Calculated properties

Compound; Space group; Functional; Result
La5Cu2Zn5 intermetallic; #12; r2SCAN; "distance between the nearest copper and zinc atoms 2.55 angstrom; shortest Zn–Zn distance 2.86 angstrom; distance between the nearest lanthanum and copper atoms 3.05 angstrom; distance between the nearest lanthanum and zinc atoms 3.10 angstrom"
Fe2NiRuP2 (iron nickel ruthenium phosphide); #26; r2SCAN; "distance between the nearest iron and phosphorus atoms 2.16 angstrom; distance between the nearest nickel and phosphorus atoms 2.21 angstrom; distance between the nearest ruthenium and phosphorus atoms 2.31 angstrom"
SrGaGe (strontium gallium germanide); #187; r2SCAN; "distance between the nearest gallium and germanium atoms 2.46 angstrom; distance between the nearest strontium and gallium atoms 3.41 angstrom"
C34H32N4O8Zn2; #2; r2SCAN+rVV10; "distance between the nearest hydrogen and carbon atoms 1.08 angstrom; distance between the nearest carbon and oxygen atoms 1.26 angstrom; distance between the nearest nitrogen and carbon atoms 1.34 angstrom; shortest C–C distance 1.38 angstrom; distance between the nearest nitrogen and zinc atoms 2.02 angstrom"
Sc4RhSb (scandium rhodium antimonide); #11; r2SCAN; "distance between the nearest scandium and rhodium atoms 2.66 angstrom; distance between the nearest scandium and antimony atoms 2.95 angstrom"
C4H8Cl3MnN; #36; r2SCAN+rVV10; "distance between the nearest nitrogen and hydrogen atoms 1.03 angstrom; distance between the nearest hydrogen and carbon atoms 1.08 angstrom; distance between the nearest hydrogen and chlorine atoms 2.35 angstrom; distance between the nearest manganese and chlorine atoms 2.51 angstrom"
Ca3Mn2AmO8 (calcium manganese americium oxide); #99; r2SCAN+U; "distance between the nearest manganese and oxygen atoms 1.88 angstrom; distance between the nearest americium and oxygen atoms 2.20 angstrom; distance between the nearest calcium and oxygen atoms 2.21 angstrom"
Ba2SrAs4; Fdd2; r2SCAN+rVV10; "shortest As–As distance 2.47 angstrom; distance between the nearest strontium and arsenic atoms 3.14 angstrom; distance between the nearest barium and arsenic atoms 3.32 angstrom"
RbCeAgSe3 (rubidium cerium silver selenide); #63; r2SCAN+rVV10; "distance between the nearest silver and selenium atoms 2.59 angstrom; distance between the nearest cerium and selenium atoms 2.88 angstrom; distance between the nearest rubidium and selenium atoms 3.41 angstrom"
Na2Ga2O3; C2/m; r2SCAN; "distance between the nearest gallium and oxygen atoms 1.90 angstrom; distance between the nearest sodium and oxygen atoms 2.27 angstrom"
NbPd4Pt2 intermetallic; #1; r2SCAN; "distance between the nearest niobium and palladium atoms 2.64 angstrom; distance between the nearest niobium and platinum atoms 2.66 angstrom; shortest Pd–Pd distance 2.68 angstrom"
Y4GaSnN (yttrium gallium tin nitride); #63; r2SCAN; "distance between the nearest yttrium and nitrogen atoms 2.32 angstrom; distance between the nearest yttrium and gallium atoms 3.08 angstrom; distance between the nearest yttrium and tin atoms 3.11 angstrom"
Rb3Br2Cl; #71; r2SCAN+rVV10; "distance between the nearest rubidium and chlorine atoms 3.29 angstrom; distance between the nearest rubidium and bromine atoms 3.38 angstrom"
La7Ir4Pd; Cm; r2SCAN; "distance between the nearest lanthanum and iridium atoms 2.83 angstrom; distance between the nearest lanthanum and palladium atoms 2.98 angstrom"
Ni6IrPd intermetallic; #123; r2SCAN; "distance between the nearest nickel and iridium atoms 2.53 angstrom; shortest Ni–Ni distance 2.53 angstrom; distance between the nearest nickel and palladium atoms 2.55 angstrom"
Ti5MnIr6; P2/m; r2SCAN; "distance between the nearest titanium and iridium atoms 2.63 angstrom; distance between the nearest manganese and iridium atoms 2.69 angstrom"
LuPdZn intermetallic; #189; r2SCAN; "distance between the nearest palladium and zinc atoms 2.62 angstrom; distance between the nearest lutetium and palladium atoms 2.88 angstrom"
Zr6C3ON2; C2/m; r2SCAN; "distance between the nearest zirconium and carbon atoms 2.26 angstrom; distance between the nearest zirconium and nitrogen atoms 2.32 angstrom; distance between the nearest zirconium and oxygen atoms 2.39 angstrom"
KGdGeSe4; #4; r2SCAN+rVV10; "distance between the nearest germanium and selenium atoms 2.32 angstrom; distance between the nearest gadolinium and selenium atoms 2.93 angstrom; distance between the nearest potassium and selenium atoms 3.29 angstrom"
Mg8Ru intermetallic; #139; r2SCAN; "distance between the nearest magnesium and ruthenium atoms 2.76 angstrom; shortest Mg–Mg distance 2.96 angstrom"
Sr2Pt3AuIn4; P-4m2; r2SCAN; "distance between the nearest platinum and indium atoms 2.63 angstrom; distance between the nearest gold and indium atoms 2.72 angstrom; distance between the nearest strontium and platinum atoms 3.45 angstrom"
Ba5P (barium phosphide); #12; r2SCAN; "distance between the nearest barium and phosphorus atoms 3.26 angstrom; shortest Ba–Ba distance 3.63 angstrom"
GdCo2B2 (gadolinium cobalt boride); #139; r2SCAN; "distance between the nearest cobalt and boron atoms 1.98 angstrom; distance between the nearest gadolinium and boron atoms 2.92 angstrom"
Mn3O5F; #12; r2SCAN+U; "distance between the nearest manganese and oxygen atoms 1.85 angstrom; distance between the nearest manganese and fluorine atoms 1.98 angstrom"